{"formula": "ordered In₀.₅Ga₀.₅", "sg": "P2₁/m, #11", "xc": "r²SCAN", "E above hull [meV per atom]": 58}
{"formula": "Cr₃Rh₅", "sg": "Amm2, #38", "xc": "r²SCAN", "E above hull [meV per atom]": 5}
{"formula": "Cr₅Rh₆Cu", "sg": "Immm, #71", "xc": "r²SCAN", "E above hull [meV per atom]": 25}
{"formula": "La₂AgSi₂", "sg": "C2/m, #12", "xc": "r²SCAN", "E above hull [meV per atom]": 22, "cohesive energy (E_coh) [eV/atom]": 4.69, "density of states at the Fermi level [per eV per atom]": 0.19, "bare electronic specific heat coefficient γ [mJ/(mol K²)]": 2.25, "D_calc [g/cm3]": 5.97}
{"formula": "LiCuNp₂O₂Te₂", "sg": "P4̄m2, #115", "xc": "r²SCAN", "E above hull [meV per atom]": 14}
{"formula": "Y6IO12", "sg": "R-3", "xc": "r²SCAN", "E above hull [meV per atom]": 12, "cohesive energy (E_coh) [eV/atom]": 6.33, "D_calc [g/cm3]": 5.40, "formation energy with SOC [eV/atom]": -3.165}
{"formula": "Bi₂MnTeO₈", "sg": "C2/m, #12", "xc": "r2SCAN+U", "E above hull [meV per atom]": 151, "density of states at the Fermi level [per eV per atom]": 0.13, "bare electronic specific heat coefficient γ [mJ/(mol K²)]": 3.6, "D_calc [g/cm3]": 7.40, "formation energy with SOC [eV/atom]": -1.237}
{"formula": "In7Sn4Bi", "sg": "C2/m", "xc": "r²SCAN", "E above hull [meV per atom]": 63}
{"formula": "Pd₄AgSn", "sg": "C2/m, #12", "xc": "r²SCAN", "E above hull [meV per atom]": 54}
{"formula": "Cr₄Rh₃Ir₂", "sg": "C2/m, #12", "xc": "r²SCAN", "E above hull [meV per atom]": 32}
{"formula": "Sr₅Sn₂Sb", "sg": "I4/mcm, #140", "xc": "r²SCAN", "E above hull [meV per atom]": 6, "cohesive energy (E_coh) [eV/atom]": 3.17, "D_calc [g/cm3]": 4.47, "formation energy with SOC [eV/atom]": -0.911}
{"formula": "Ca₃In₁₂Sn", "sg": "P4/mmm, #123", "xc": "r²SCAN", "E above hull [meV per atom]": 58}
{"formula": "Nb₃Mn₈Ru", "sg": "P3m1, #156", "xc": "r²SCAN", "E above hull [meV per atom]": 49}
{"formula": "NiPd₃Au₂", "sg": "Cmmm, #65", "xc": "r²SCAN", "E above hull [meV per atom]": 35, "density of states at the Fermi level [per eV per atom]": 0.54, "bare electronic specific heat coefficient γ [mJ/(mol K²)]": 7.68, "formation energy with SOC [eV/atom]": -0.050}
{"formula": "In5SnBi", "sg": "P4/mmm", "xc": "r²SCAN", "E above hull [meV per atom]": 99}
{"formula": "NaTeF₆", "sg": "P312, #149", "xc": "r²SCAN", "E above hull [meV per atom]": 96, "cohesive energy (E_coh) [eV/atom]": 3.41, "D_calc [g/cm3]": 3.61, "formation energy with SOC [eV/atom]": -2.321}
{"formula": "YCrIn₅", "sg": "P4/mmm, #123", "xc": "r²SCAN", "E above hull [meV per atom]": 15}
{"formula": "CeFeSi", "sg": "P4/nmm, #129", "xc": "r²SCAN", "E above hull [meV per atom]": 29}
{"formula": "LiPmSmZn", "sg": "P4mm", "xc": "r²SCAN", "E above hull [meV per atom]": 44}
{"formula": "Rb₆InS₄", "sg": "P6₃mc, #186", "xc": "r2SCAN+rVV10", "E above hull [meV per atom]": 24, "cohesive energy (E_coh) [eV/atom]": 3.00, "D_calc [g/cm3]": 3.32}
{"formula": "TiV₂Al₄", "sg": "I4/mmm, #139", "xc": "r²SCAN", "E above hull [meV per atom]": 71}
{"formula": "Cs₆Cl₅", "sg": "C2/m, #12", "xc": "r2SCAN+rVV10", "E above hull [meV per atom]": 53, "cohesive energy (E_coh) [eV/atom]": 3.10, "D_calc [g/cm3]": 3.20}
{"formula": "Dy₆FeSb₂", "sg": "P6̄2m, #189", "xc": "r2SCAN+rVV10", "E above hull [meV per atom]": 20}
{"formula": "BaRh3", "sg": "R-3m", "xc": "r²SCAN", "E above hull [meV per atom]": 73}
{"formula": "K₂EuCuCl₆", "sg": "P1̄, #2", "xc": "r2SCAN+U+rVV10", "E above hull [meV per atom]": 38, "density of states at the Fermi level [per eV per atom]": 0.41, "bare electronic specific heat coefficient γ [mJ/(mol K²)]": 9.6, "D_calc [g/cm3]": 3.19}
{"formula": "VCoAl2", "sg": "P4/mmm", "xc": "r²SCAN", "E above hull [meV per atom]": 53}
{"formula": "Ac₂Br₅", "sg": "P2₁/m, #11", "xc": "r2SCAN+rVV10", "E above hull [meV per atom]": 38, "cohesive energy (E_coh) [eV/atom]": 4.40, "D_calc [g/cm3]": 5.85, "formation energy with SOC [eV/atom]": -2.233}
{"formula": "Ba₃PtN", "sg": "P2₁/m, #11", "xc": "r2SCAN+rVV10", "E above hull [meV per atom]": 119, "cohesive energy (E_coh) [eV/atom]": 4.12, "density of states at the Fermi level [per eV per atom]": 0.13, "bare electronic specific heat coefficient γ [mJ/(mol K²)]": 1.55, "D_calc [g/cm3]": 5.62}
{"formula": "Ca₅P₃", "sg": "Pnma, #62", "xc": "r2SCAN+rVV10", "E above hull [meV per atom]": 9, "cohesive energy (E_coh) [eV/atom]": 3.99, "D_calc [g/cm3]": 2.47}
{"formula": "TiWMn₂", "sg": "P4/mmm, #123", "xc": "r²SCAN", "E above hull [meV per atom]": 53}
{"formula": "MgIrGa", "sg": "I212121", "xc": "r²SCAN", "E above hull [meV per atom]": 30}
{"formula": "Rh2CrIn", "sg": "I4/mmm", "xc": "r²SCAN", "E above hull [meV per atom]": 21}